1. MgSr2TeO6 [#123]: SevenNet-0 (machine-learned potential) volume 13 Å³/atom
2. L12 LuAl3 [Pm-3m]: DFT-PBEsol volume 18 Å³/atom
3. CoCuAl4 [P4/mmm]: DFT-PBEsol volume 15 Å³/atom
4. Li2Mn2CoO8 [#12], (001) in-plane biaxial strain of +1%: DFT-PBEsol (remark: doubtful) volume 10 Å³/atom
5. In2CS [#160], (0001) in-plane biaxial strain of +2%: DFT-PBEsol volume 21 Å³/atom
6. Sr2RuNbO6 [#87], (001) in-plane biaxial strain of +1.5%: MACE-MPA-0 (machine-learned potential) volume 13 Å³/atom
7. cubic perovskite BaMoO3 [Pm-3m], at 5 GPa: DFT-PBE volume 13 Å³/atom
8. Ti2CSi [R-3m]: DFT-PBEsol volume 13 Å³/atom
9. ordered W0.5Mo0.5O2 [#187]: PBE+U+D3(BJ) volume 12 Å³/atom
10. CdPbSSe [R3m], -2% biaxial strain in the (10-10) plane: DFT-PBEsol volume 23 Å³/atom
11. InGa3As3Bi [#38]: SevenNet-0 (machine-learned potential) volume 27 Å³/atom
12. ScLaBiFeO6 [#146]: SevenNet-l3i5 (machine-learned potential) (remark: not the ground state) volume 13 Å³/atom